Formula  Space group  System  Theory  Remark  Heat of formation [eV/atom]  measured
PbGeTeO6  No. 149  -  SevenNet-0 (machine-learned potential)  -  -1.4  -
W6S8TeSe3  Cm  -  rev-vdW-DF2  -  -0.8  -
Hf3B2  P4/mbm  -  HSE06  -  -0.4  -
GaAlSSe2  Cc  -  HSE06  -  -0.9  -
Al2Ga2InP5  No. 8  -  r2SCAN+SOC  doubtful: it includes the strain energy of another functional's geometry  -0.6  -
SnRuMg2  No. 194  -  MS-B86bl  doubtful: it includes the strain energy of another functional's geometry  -0.2  -
Ca2AgAu3Si2S8  P2  -  r2SCAN  -  -0.9  -
ordered InP0.125As0.875  No. 160  -  PBEsol+D3  doubtful: it includes the strain energy of another functional's geometry  -0.2  -
InN  No. 216  -  MACE-MPA-0 (machine-learned potential)  -  0.1  InN (P63mc): formation enthalpy = -4.8 kcal/mol, or -0.104 eV/atom (298 K)
ZrHf4S8Te2  No. 12  nanosheet, 1-layer-thick film  r2SCAN+D3(BJ)  -  -1.6  -
InHf4C2As  No. 187  -  BEEF-vdW  doubtful: it includes the strain energy of another functional's geometry  -0.8  -
Al3CoRu2  No. 164  -  MACE-MPA-0 (machine-learned potential)  -  -0.7  -